DFT results

## Sc2Co3Ga (R-3m), +0.5% uniaxial strain along [1-100]
TASK results
density of states within about 0.2 eV of the Fermi energy: 1.114 states/eV per atom

## tetragonal InAl2BN4 (#111), +3% biaxial strain parallel to (001)
MS2 results
volume per atom: 10.5 Å³/atom

## orthorhombic YHf2Ir2 (#69)
DFT-PBEsol results
density of states within about 0.4 eV of the Fermi energy: 0.783 states/eV per atom
highest Gamma-point phonon wavenumber of the calculated cell: 203.6 1/cm

## tetragonal Rh2Cu (#139), with the lattice vectors of Au2Cu
DFT-PBEsol results
calculated VBM–CBM gap: 0.00 eV

## antiperovskite Sr3SnO (Pm-3m)
DFT-PBEsol results
volume per atom: 26.4 Å³/atom

## AlGa3PAs2Sb (P1)
DFT-HSE06 results
highest Gamma-point phonon wavenumber of the calculated cell: 401.5 1/cm
Ga4PAs2Sb–Al4PAs2Sb mixing energy (I-4 endmembers as reference): 2.342 meV/atom

## orthorhombic Li4AuNI2 (#71)
DFT-HSE06 results
volume per atom: 21.2 Å³/atom

## Rb4KH5 (R-3m), -3% biaxial strain in the (0001) plane, other dimensions held
DFT-r2SCAN results
remark: without LO-TO splitting
highest-frequency Γ mode without LO–TO splitting: 803 1/cm